DFT results

ZnSiP₂ in Pca2₁, temperature: 300, carriers: electrons, doping: 19
functional: AMSET in r2SCAN
Seebeck coefficient with 10¹⁹ electrons per cm³ at 300 K by AMSET: -276 μV/K